DFT-PBE predicts that Mg₂TiSn₃O₁₀ (Cm) has an electron effective mass m* of 0.46 m_e.